First-principles data

## diamond-structure Si (Fd-3m) in which In replaces 0.781% of the atoms (N_In = 3.9×10²⁰ cm⁻³), periodic array of neutral dopants, at the undoped r2SCAN lattice, no spin-orbit coupling
HSE06 on r2SCAN geometries results
remark: this method missed its lab check
Drude effective mass for an equal density of holes in the rigid bands of the undoped host: 0.350 mₑ
unscreened plasma frequency ħω_p (rigid-band model of the undoped host, same hole density): 1.23 eV

## carbon-doped BP (F-43m) with a dopant concentration of 6.7×10²⁰ atoms/cm³ (1.56% of the boron replaced), periodic array of neutral dopants, at the undoped r2SCAN lattice, no spin-orbit coupling
HSE06 on r2SCAN geometries results
remark: this method missed its lab check
m*e,opt of the undoped host in the RBA at matched carrier density: 0.371 mₑ
ħω_p (unscreened, undoped host in the RBA, equal electron density): 1.58 eV